DFT results

r2SCAN meta-GGA predicts that GaGe₂Li₄Ni₃ (R3m) has a heat of formation of -0.35 eV atom⁻¹.
r²SCAN+rVV10 predicts that CMoN₃Ta₃ (Pmm2) has a heat of formation of -1.07 eV atom⁻¹.
r2SCAN meta-GGA gives V2O5 (C2/m) a heat of formation of -2.44 eV atom⁻¹. As measured, V2O5 (Pmmn) has a formation enthalpy of -373 kcal/mol (298 K).
r²SCAN+U predicts that CrF₆K₂Mg (Cmmm) has a heat of formation of -3.22 eV atom⁻¹.
r²SCAN+U gives MnO₆TiY₂ (P2₁/c) a heat of formation of -3.41 eV atom⁻¹.
r²SCAN+rVV10 predicts that AsAu₂NaP₂ (C2/c) has a heat of formation of -0.26 eV atom⁻¹.
DFT (PBE) gives CrTi2O6 (C2/c) a heat of formation of -2.62 eV atom⁻¹.
r2SCAN meta-GGA predicts that Cr₃Ir (P6₃/mmc) (non-spin-polarized) has a heat of formation of 0.31 eV atom⁻¹.
r2SCAN meta-GGA predicts that YUSe5 (Pmmn) has a heat of formation of -1.43 eV atom⁻¹.
r2SCAN meta-GGA predicts that BaHfLu₂O₆ (R3) has a heat of formation of -3.65 eV atom⁻¹.
r2SCAN meta-GGA predicts that BaO₃Re (Pm3̄m) has a heat of formation of -2.32 eV atom⁻¹.
r²SCAN+rVV10 predicts that TiBr3 (P63/mcm) has a heat of formation of -1.34 eV atom⁻¹. Measurements on TiBr3 (phase not stated) find a formation enthalpy of -548.5 kJ/mol (298 K).
r2SCAN meta-GGA gives CLu₃Mg (Pm3̄m) a heat of formation of -0.32 eV atom⁻¹.
r²SCAN+U predicts that CoF3 (P21/c) has a heat of formation of -2.13 eV atom⁻¹. Measurements on CoF3 (R-3c) find a formation enthalpy of -811.2 kJ/mol (298 K).
r2SCAN meta-GGA gives CaF₇SiTl (Cmcm) a heat of formation of -3.27 eV atom⁻¹.
r2SCAN meta-GGA gives F₆SnSrXe₂ (Fm3̄m) a heat of formation of -2.55 eV atom⁻¹.
r2SCAN meta-GGA gives Be₃Co₄Si (I4/mmm) a heat of formation of -0.38 eV atom⁻¹.
r²SCAN+rVV10 gives Cs₂Mn₃NaP₃ (P4/nmm) a heat of formation of -0.69 eV atom⁻¹.
r2SCAN meta-GGA gives Na₂O₆OsTa (P2₁/c) a heat of formation of -2.17 eV atom⁻¹.
r2SCAN meta-GGA predicts that Mn2CoSn3 (Cmmm) has a heat of formation of -0.04 eV atom⁻¹.
r2SCAN meta-GGA gives rhombohedral Fe₇Th₂ a heat of formation of 0.04 eV atom⁻¹.
HSE06 hybrid DFT predicts that BaAuI3 (P4/nmm) has a heat of formation of -1.23 eV atom⁻¹.
r2SCAN meta-GGA predicts that FN₂TbTh (P3m1) has a heat of formation of -2.52 eV atom⁻¹.
r²SCAN+rVV10 predicts that HKMnO (I2₁2₁2₁) has a heat of formation of -1.09 eV atom⁻¹.
DFT (PBE) gives B₄LaLiRh₄ (F222) a heat of formation of -0.54 eV atom⁻¹.
r2SCAN meta-GGA predicts that TiNbS2 (P-6m2) has a heat of formation of -1.37 eV atom⁻¹.
DFT (PBE) gives Gd₂LiO₆Ru (P2₁/c) a heat of formation of -2.42 eV atom⁻¹.
DFT (PBE) gives BaGd₃NO₄ (Cmc2₁) a heat of formation of -2.81 eV atom⁻¹.
r2SCAN meta-GGA gives CaGeO₅Ti (C2/c) a heat of formation of -2.86 eV atom⁻¹.
r²SCAN+U+rVV10 gives dittmarite-type KNiPO₄·H₂O a heat of formation of -1.90 eV atom⁻¹.
r²SCAN+rVV10 predicts that BC₃ (P6/mmm) has a heat of formation of 0.20 eV atom⁻¹.
r²SCAN+rVV10 predicts that MgPdBr6 (R-3) has a heat of formation of -0.72 eV atom⁻¹.